| compound | symmetry | system | functional | remark | work function [eV] |
|---|---|---|---|---|---|
| Ti5MoZn4 | P4/mmm | (110) surface, 4.5 Å film | HISS | - | 4.25 |
| Fe3Sn | - | (10-10) film, about 9 Å thick | BLYP | - | 4.02 |
| MgSc2Au4In(11-20) slab | #166 | 9.4 Å film | HSE | - | 3.98 |
| ThAsS(101) slab | #129 | 14.3 Å film | GGA-PBEsol | - | 3.96 |
| beta-YF3-type YbF3(010) slab | - | 13.5 Å film | GGA-PBEsol | - | 8.31 |
| Ta2MoCo9(0001) slab | #164 | 18.6 Å film | r2SCAN+rVV10 | - | 5.17 |
| TaAl(100) slab | #141 | 9.8 Å film | optB88-vdW | - | 4.64 |
| YRhGe(110) slab | #62 | 5.4 Å film | r²SCAN | - | 3.51 |
| NbRu3Ge2 | P4/mmm | (101) surface, 11.4 Å film | optB88-vdW | - | 4.74 |
| CaAuZn3(100) slab | #107 | 6.1 Å film | r²SCAN | - | 3.50 |
| VP4 | - | (001) film, about 8 Å thick, with Sb for the outermost P | GGA-PBEsol | - | 4.71 |
| Pd4As | P-421c | (101) surface, 7.6 Å film | GGA-PBEsol | - | 4.65 |
| Au6Ag5Sn | - | (010) film, about 9 Å thick ({11-20} on the underlying hexagonal axes) | HSE | - | 4.32 |
| BaAgF6(010) slab | #12 | 11.5 Å film | MS-PBEl | - | 7.50 |
| YPtP(11-20) slab | #187 | 8.2 Å film | LDA | - | 4.23 |
| Na2Cu2CrTe4 | C2/m | (010) surface, 4.0 Å film | r²SCAN | - | 5.15 |
| Mn2Al3Si2 | Cm | (010) surface, 7.5 Å film | GGA-PBEsol | - | 4.35 |
| NbCu2 | I4/mmm | (110) surface, 9.6 Å film | GGA-PBEsol | - | 4.34 |
| HgTl(110) slab | #221 | 10.6 Å film | HSE03+SOC | - | 3.88 |
| Y5PtSe4 | I4/mmm | (100) surface, 4.0 Å film | r2SCAN+D3(BJ) | - | 3.14 |
| Sc6RuCo(100) slab | #139 | 4.4 Å film | HSE | doubtful | 3.23 |
| LuPtSn(10-10) slab | #189 | 12.8 Å film | r²SCAN | - | 3.58 |
| Pr2Pt2In | P4/mbm | (100) surface, 3.9 Å film | PBEsol+SOC | - | 2.37 |
| YRhZn | - | (10-10) film, about 12 Å thick (on the ordered crystal's own axes) | GGA-PBEsol | - | 3.17 |